crystal  symmetry  theory  result
Ba3Te2S  #164  r2SCAN+rVV10  largest phonon frequency in the Brillouin zone 216 cm-1; ωLO,max at Γ 216 cm-1; phonon band centre 97 cm-1; TD derived from the average phonon frequency 186 K; largest phonon band gap 0 cm-1; ZPE 18.0 meV atom⁻¹
TbS  Fm-3m  r2SCAN  largest phonon frequency in the Brillouin zone 301 cm-1; phonon band centre 183 cm-1; TD derived from the average phonon frequency 352 K; largest phonon band gap 167 cm-1; ZPE 34.1 meV atom⁻¹; specific heat capacity at constant volume cV (T = 298 K) 0.241 J/g·K
alpha-Sm2S3  #62  r2SCAN  largest phonon frequency in the Brillouin zone 336 cm-1; phonon band centre 183 cm-1; TD derived from the average phonon frequency 350 K; largest phonon band gap 0 cm-1; ZPE 34.0 meV atom⁻¹; specific heat capacity at constant volume cV (T = 298 K) 0.292 J/g·K
CaLu2O4  #63  r2SCAN  largest phonon frequency in the Brillouin zone 628 cm-1; ωLO,max at Γ 628 cm-1; phonon band centre 298 cm-1; TD derived from the average phonon frequency 572 K; largest phonon band gap 0 cm-1; ZPE 55.4 meV atom⁻¹
Sr4OF6  #137  r2SCAN  largest phonon frequency in the Brillouin zone 461 cm-1; ωLO,max at Γ 461 cm-1; phonon band centre 218 cm-1; TD derived from the average phonon frequency 418 K; largest phonon band gap 13 cm-1; ZPE 40.5 meV atom⁻¹
Mg2CoH5  #129  r2SCAN  largest phonon frequency in the Brillouin zone 2009 cm-1; phonon band centre 783 cm-1; TD derived from the average phonon frequency 1502 K; largest phonon band gap 666 cm-1; ZPE 145.6 meV atom⁻¹; specific heat capacity at constant volume cV (T = 298 K) 0.906 J/g·K
aluminate sodalite Ca4Al6O12Te  -  r2SCAN  largest phonon frequency in the Brillouin zone 929 cm-1; phonon band centre 414 cm-1; TD derived from the average phonon frequency 794 K; largest phonon band gap 66 cm-1; ZPE 77.0 meV atom⁻¹; specific heat capacity at constant volume cV (T = 298 K) 0.633 J/g·K
BaGa2SiS6  P1  r2SCAN  largest phonon frequency in the Brillouin zone 557 cm-1; ωLO,max at Γ 556 cm-1; phonon band centre 235 cm-1; TD derived from the average phonon frequency 450 K; largest phonon band gap 95 cm-1; ZPE 43.6 meV atom⁻¹
YBiO4  #15  r2SCAN  largest phonon frequency in the Brillouin zone 665 cm-1; ωLO,max at Γ 651 cm-1; phonon band centre 326 cm-1; TD derived from the average phonon frequency 626 K; largest phonon band gap 0 cm-1; ZPE 60.7 meV atom⁻¹
LiH2C5O4  #2  r2SCAN  largest phonon frequency in the Brillouin zone 3214 cm-1; phonon band centre 866 cm-1; TD derived from the average phonon frequency 1662 K; largest phonon band gap 762 cm-1; ZPE 161.1 meV atom⁻¹; specific heat capacity at constant volume cV (T = 298 K) 1.02 J/g·K
Na2HPO3  P21/c  r2SCAN  largest phonon frequency in the Brillouin zone 2436 cm-1; phonon band centre 540 cm-1; TD derived from the average phonon frequency 1036 K; largest phonon band gap 1246 cm-1; ZPE 100.5 meV atom⁻¹; specific heat capacity at constant volume cV (T = 298 K) 0.917 J/g·K
Cu2MnIn  #225  r2SCAN  largest phonon frequency in the Brillouin zone 217 cm-1; phonon band centre 138 cm-1; TD derived from the average phonon frequency 265 K; largest phonon band gap 0 cm-1; ZPE 25.7 meV atom⁻¹; specific heat capacity at constant volume cV (T = 298 K) 0.322 J/g·K
Ac4O2S3F2  #164  r2SCAN  largest phonon frequency in the Brillouin zone 505 cm-1; ωLO,max at Γ 505 cm-1; phonon band centre 200 cm-1; TD derived from the average phonon frequency 384 K; largest phonon band gap 0 cm-1; ZPE 37.2 meV atom⁻¹
RbFe(SO4)2  #147  r2SCAN+U  largest phonon frequency in the Brillouin zone 1274 cm-1; phonon band centre 479 cm-1; TD derived from the average phonon frequency 918 K; largest phonon band gap 354 cm-1; ZPE 89.0 meV atom⁻¹; specific heat capacity at constant volume cV (T = 298 K) 0.594 J/g·K
KGdP4O12  C2/c  r2SCAN  largest phonon frequency in the Brillouin zone 1352 cm-1; phonon band centre 506 cm-1; TD derived from the average phonon frequency 971 K; largest phonon band gap 100 cm-1; ZPE 94.1 meV atom⁻¹; specific heat capacity at constant volume cV (T = 298 K) 0.564 J/g·K
MgCdTeSe  #160  r2SCAN+rVV10  largest phonon frequency in the Brillouin zone 280 cm-1; ωLO,max at Γ 279 cm-1; phonon band centre 141 cm-1; TD derived from the average phonon frequency 271 K; largest phonon band gap 40 cm-1; ZPE 26.2 meV atom⁻¹